First-principles data

[LAK on r²SCAN geometries] low-density non-crystalline InGaZnO₄ (mass density 5.24 g/cm³), O atom (bonded to 3 In and 1 Ga; 2.72 Å from the defect) at an O vacancy holding one H (charge -1; as H on metal; the missing O was bonded to 1 In, 1 Ga and 1 Zn; nearest metals Ga at 1.8 Å, Zn at 2.1 Å, In at 2.3 Å, Zn at 2.9 Å and Zn at 3.2 Å) (remark: such values missed their lab check; a learned potential made the glass; it may ionize in a larger cell; metals trap two of the electrons, and in HSE06 such forms are almost never as stable as charge +1): ¹⁷O C_Q = 3.54 MHz